DFT results

According to HSE06 on r²SCAN geometries, an O atom (bonded to 2 In and 1 Zn at 1.91 to 2.14 Å) in reduced-density amorphous InGaZnO$_4$ (ρ = 5.24 g cm⁻³) (defect-free, quenched sample 6) (remark: such values missed their lab check; a learned potential made the glass) has a ¹⁷O C_Q of 3.94 MHz.

According to LAK on r²SCAN geometries, an O atom (bonded to 4 In; 2.53 Å from the defect) at interstitial H (charge +1; as a hydroxyl; nearest metals In at 2.7 Å, In at 2.7 Å, In at 2.7 Å, In at 2.8 Å and In at 2.9 Å) in amorphous In$_2$O$_3$ (remark: such values missed their lab check; a learned potential made the glass) has a ¹⁷O C_Q of 2.04 MHz.

At the LAK on r²SCAN geometries level, an O atom (bonded to 3 Ga; 3.91 Å from the defect) at an O vacancy (charge 0; the missing O was bonded to 4 Ga; nearest metals Ga at 1.5 Å, Ga at 1.8 Å, Ga at 2.3 Å, Ga at 2.3 Å and Ga at 3.4 Å) in amorphous Ga$_2$O$_3$ (remark: such values missed their lab check; a learned potential made the glass) shows a ¹⁷O C_Q of 5.65 MHz.

According to LAK on r²SCAN geometries, an O atom (bonded to 1 In and 3 Zn; 3.71 Å from the defect) at interstitial H (charge +1; as a hydroxyl; nearest metals Zn at 2.3 Å, Zn at 2.5 Å, Zn at 2.5 Å, In at 2.6 Å and Ga at 2.7 Å) in a-InGaZnO (In:Ga:Zn = 1:1:4) (remark: such values missed their lab check; a learned potential made the glass) has a ¹⁷O C_Q of 3.04 MHz.

According to r2SCAN, an O atom (bonded to 1 In, 1 Ga and 2 Zn at 1.89 to 2.15 Å) in a-InGaZnO (In:Ga:Zn = 1:3:2) (defect-free, quenched sample 1) (remark: such values missed their lab check; a learned potential made the glass) has a ¹⁷O C_Q of 2.23 MHz and an asymmetry η$_Q$ of the quadrupole coupling tensor of 0.59.

According to HSE06 on r²SCAN geometries, an O atom (bonded to 4 In; 2.81 Å from the defect) at interstitial H (charge -1; as a hydroxyl; nearest metals In at 2.5 Å, Zn at 2.6 Å, In at 2.7 Å, In at 2.9 Å and In at 2.9 Å) in indium zinc oxide (amorphous, 2 In per 1 Zn) (remark: such values missed their lab check; a learned potential made the glass; it may ionize in a larger cell; metals trap two of the electrons, and in HSE06 such forms are almost never as stable as charge +1; includes a lasting rearrangement of the glass) has a ¹⁷O C_Q of 2.05 MHz.

According to r2SCAN, an O atom (bonded to 2 In and 2 Zn; to 3 In and 1 Zn without the defect; 2.35 Å from the defect) at an O vacancy holding two H (charge +2; as one H on metal and a hydroxyl; the missing O was bonded to 2 In and 1 Zn; nearest metals Zn at 1.9 Å, In at 2.0 Å, In at 2.3 Å, In at 3.2 Å and In at 3.4 Å) in amorphous In-Zn oxide (In:Zn = 1:1) (remark: such values missed their lab check; a learned potential made the glass) has a ¹⁷O C_Q of 3.20 MHz and an asymmetry η$_Q$ of the quadrupole coupling tensor of 0.37.

At the LAK on r²SCAN geometries level, an O atom (bonded to 4 In; 2.93 Å from the defect) at interstitial H (charge -1; as H on metal; nearest metals In at 1.8 Å, In at 2.1 Å, In at 2.8 Å, In at 2.8 Å and In at 2.8 Å) in a-InGaZnO (In:Ga:Zn = 10:1:1) (remark: such values missed their lab check; a learned potential made the glass; usually not the lowest form at this charge) shows a ¹⁷O C_Q of -1.38 MHz.

At the HSE06 on r²SCAN geometries level, an O atom (bonded to 1 In, 1 Ga and 2 Zn; 3.42 Å from the defect) at an O vacancy holding one H (charge -1; as H on metal; the missing O was bonded to 1 In, 2 Ga and 1 Zn; nearest metals Ga at 1.8 Å, In at 2.0 Å, In at 2.2 Å, Zn at 2.5 Å and In at 3.2 Å) in a-InGaZnO (In:Ga:Zn = 1:2:1) (remark: such values missed their lab check; a learned potential made the glass; the structure isn't a minimum in HSE06; metals trap two of the electrons, and in HSE06 such forms are almost never as stable as charge +1) shows a ¹⁷O C_Q of 1.29 MHz.

According to LAK on r²SCAN geometries, an O atom (bonded to 2 In, 1 Ga and 1 Zn at 1.99 to 2.29 Å) in a-InGaZnO (In:Ga:Zn = 2:1:2) (defect-free, quenched sample 1) (remark: such values missed their lab check; a learned potential made the glass) has a ¹⁷O C_Q of 1.63 MHz.

According to LAK on r²SCAN geometries, an O atom (bonded to 4 Zn; 3.11 Å from the defect) at an O vacancy (charge 0; the missing O was bonded to 1 Ga and 2 Zn; nearest metals Ga at 1.6 Å, Zn at 1.6 Å, Zn at 1.7 Å, Zn at 3.2 Å and Ga at 3.3 Å) in gallium zinc oxide (amorphous, 1 Ga per 5 Zn) (remark: such values missed their lab check; a learned potential made the glass) has a ¹⁷O C_Q of 1.69 MHz.

According to r2SCAN, an O atom (bonded to 4 Zn; 3.22 Å from the defect) at an O vacancy (charge 0; the missing O was bonded to 1 In and 3 Zn; nearest metals Zn at 1.4 Å, Zn at 1.8 Å, In at 2.0 Å, Zn at 2.5 Å and Zn at 3.1 Å) in indium zinc oxide (amorphous, 1 In per 3 Zn) (remark: such values missed their lab check; a learned potential made the glass; the structure isn't a minimum in HSE06) has a ¹⁷O C_Q of -1.48 MHz and an asymmetry η$_Q$ of the quadrupole coupling tensor of 0.84.

At the r2SCAN level, an O atom (neighbours Ga at 1.92 Å (which has 4 O), Zn at 1.99 Å (4 O), In at 2.15 Å (5 O), In at 2.48 Å (6 O); 2.55 Å from the defect) at an O vacancy (charge 0; the missing O was bonded to 2 In, 1 Ga and 1 Zn; nearest metals In at 1.4 Å, Ga at 1.7 Å, Zn at 2.5 Å, In at 2.5 Å and In at 3.7 Å) in amorphous In-Ga-Zn oxide (In:Ga:Zn = 3:1:1) (remark: such values missed their lab check; a learned potential made the glass) shows a ¹⁷O C_Q of 2.79 MHz and an asymmetry η$_Q$ of the quadrupole coupling tensor of 0.68.

At the LAK on r²SCAN geometries level, an O atom (bonded to 2 In and 2 Zn; to 1 In and 3 Zn without the defect; 3.40 Å from the defect) at interstitial H (charge -1; as H on metal; nearest metals Zn at 1.6 Å, Zn at 1.9 Å, Zn at 2.1 Å, Zn at 2.3 Å and Zn at 3.0 Å) in amorphous In-Ga-Zn oxide (In:Ga:Zn = 2:1:3) (remark: such values missed their lab check; a learned potential made the glass; usually not the lowest form at this charge) shows a ¹⁷O C_Q of 1.81 MHz.